DFT results

| Compound | System | Functional | Quadrupole coupling eQVzz/h of ¹⁴N [MHz] | Net spin on the atom (in its Voronoi cell) [electrons] |
|---|---|---|---|---|
| 2H-AlN | carbon–lithium defect pair (CN–LiAl), charge -2, spin 1/2, about C3v symmetry, nucleus: N with 4 Al at 1.87 to 1.94 Å, 2.95 Å from the atom with the most spin, mean of 3 alike | r2SCAN on HSE06 geometries | 0.15 | 0.036 |